{"formula": "orthorhombic GeSi₅", "sg": "Imm2", "xc": "DFT (r2SCAN)", "calculated density [g/cm³]": 2.877, "mean nearest-neighbor separation [Å]": 2.360, "cell parameter a [Å]": 3.871, "b-axis lattice constant [Å]": 11.61, "c-axis length [Å]": 5.473, "average Ge-site bond length (4 nearest neighbors) [Å]": 2.397}
{"formula": "tetragonal IrNi₂GaB", "sg": "P4/mmm", "xc": "hybrid DFT (HSE06)", "min. optical phonon freq. at Γ (imag. as negative) [cm⁻¹]": 77.66}
{"formula": "orthorhombic Al₃NPAs", "sg": "Imm2", "xc": "r2SCAN0", "calculated E_gap [eV]": 2.15}
{"formula": "NbW3Mo2C3", "sg": "P3m1", "xc": "DFT-PBEsol", "DOS within ~0.2 eV of EF [states/eV per atom]": 0.457, "Hill shear modulus [GPa]": 165.3, "Young's modulus (Voigt–Reuss–Hill average) [GPa]": 419.5, "elastic stiffness constant C11 [GPa]": 529.0, "elastic stiffness constant C12 [GPa]": 145.5, "elastic stiffness constant C13 [GPa]": 212.5}
{"formula": "Ti4Bi2Sb5As", "sg": "Amm2", "case": "-1.2% biaxial strain in the (010) plane", "xc": "r2SCAN+D3(BJ)-ATM", "DOS within ~0.4 eV of EF [states/eV per atom]": 0.373, "strain energy [meV per atom]": 3.828, "mean in-plane normal stress in the tension-positive convention [GPa]": -2.436}
{"formula": "rhombohedral MnCo₄Ga₃", "sg": "R-3m", "case": "(0001) plane strained biaxially by -2.4%", "xc": "hybrid DFT (HSE06)", "calculated E_gap [eV]": 0.00}
{"formula": "orthorhombic NbMo₃", "sg": "Immm", "xc": "DFT (r2SCAN)", "atomic volume [Å^3/atom]": 16.2}
{"formula": "cubic Ba₂PSbO₆", "sg": "Fm-3m", "xc": "DFT-PBEsol", "Hill shear modulus [GPa]": 73.92, "Young's modulus (Voigt–Reuss–Hill average) [GPa]": 191.0, "ν (Hill average)": 0.292, "longitudinal acoustic velocity (polycrystalline average) [km/s]": 6.137, "transverse wave speed cT in a polycrystalline solid [km/s]": 3.326}